Computed values

r²SCAN predicts that AuBiC2Zr4 (P-6m2, hexagonal) has a worst-axis resistivity scaling figure of merit ρ_0 × λ of 24.2 ×10⁻¹⁶ Ω m².
r²SCAN gives CuGe3P4 (Pmn2_1, orthorhombic) a worst-axis resistivity scaling figure of merit ρ_0 × λ of 361 ×10⁻¹⁶ Ω m².